First-principles data

formula  space group  theory  enthalpy of formation [eV/atom]
ordered YScAl$_{0.5}$In$_{0.5}$N$_3$  C2, No. 5  DFT (PBE)  -1.24